Simulation summary

PET-OMAD-S+D3(BJ) (machine-learned potential) predicts that GaInLi₂Se₂Te₂ (P1) has a shear modulus (Hill average) of 12.36 GPa, a Young's modulus (Hill average) of 33.05 GPa, a highest zone-centre vibration of the computed cell of 467.5 cm⁻¹, an energy relative to the C2 order of 33.92 meV/atom, a Poisson's ratio (Hill average) of 0.337 and a longitudinal speed of sound in a polycrystal of 3.205 km/s.
SevenNet-l3i5 (machine-learned potential) gives InPd₅Zr₄ (P4/mmm) a shear modulus (Hill average) of 17.31 GPa, a Young's modulus (Hill average) of 49.51 GPa, an elastic constant C11 of 133.4 GPa, an elastic constant C12 of 118.1 GPa, an elastic constant C13 of 106.5 GPa and an elastic constant C33 of 130.6 GPa.
Stillinger-Weber (force field) gives HgSeTeZn (P3m1) a shear modulus (Hill average) of 19.14 GPa, a Young's modulus (Hill average) of 51.25 GPa, an elastic constant C11 of 76.59 GPa, an elastic constant C12 of 40.52 GPa, an elastic constant C13 of 38.94 GPa and an elastic constant C33 of 88.34 GPa.
SevenNet-l3i5+D3(BJ) (machine-learned potential) gives LuScO₃ (lutetium scandate) (R3m) a shear modulus (Hill average) of 60.84 GPa, a Young's modulus (Hill average) of 162.2 GPa, an elastic constant C11 of 261.6 GPa, an elastic constant C12 of 146.2 GPa, an elastic constant C13 of 113.9 GPa and an elastic constant C33 of 204.9 GPa.
PET-OMAD-S+D3(BJ) (machine-learned potential) gives GaSb₄Sc₃Se₄Te₈ (Pm) a shear modulus (Hill average) of 24.45 GPa, a Young's modulus (Hill average) of 62.48 GPa and a Poisson's ratio (Hill average) of 0.278.
HSE06 gives MgNbFe2 (Fm-3m) (remark: doubtful: the cell is unstable against strain in DFT) a shear modulus (Hill average) of 43.78 GPa, a Young's modulus (Hill average) of 116.0 GPa, an elastic constant C11 of 140.0 GPa, an elastic constant C12 of 95.13 GPa, an elastic constant C44 of 68.33 GPa and a Poisson's ratio (Hill average) of 0.324.
r2SCAN predicts that elpasolite BiBr₆Cs₂Na has a shear modulus (Hill average) of 9.41 GPa, a Young's modulus (Hill average) of 23.94 GPa, an elastic constant C11 of 36.74 GPa, an elastic constant C12 of 7.90 GPa and an elastic constant C44 of 7.02 GPa.
r2SCAN gives GeSi (I4̄) (cell parameters taken from SiSn) a shear modulus (Hill average) of 42.47 GPa, a Young's modulus (Hill average) of 77.59 GPa, an elastic constant C11 of 76.09 GPa, an elastic constant C12 of -5.65 GPa, an elastic constant C13 of -3.84 GPa and an elastic constant C33 of 72.96 GPa.